{"formula": "5-layer stack of WS2 in AbA BcB CbC BaB AbA stacking", "case": "atomic planes listed from the bottom, A/B/C for anions and a/b/c for cations", "xc": "r2SCAN+rVV10", "spacing between the facing atomic planes of layers 1 and 2 (from the bottom) [Å]": 3.127, "spacing between the facing atomic planes of layers 2 and 3 (from the bottom) [Å]": 3.126, "spacing between the facing atomic planes of layers 3 and 4 (from the bottom) [Å]": 3.118, "spacing between the facing atomic planes of layers 4 and 5 (from the bottom) [Å]": 3.134}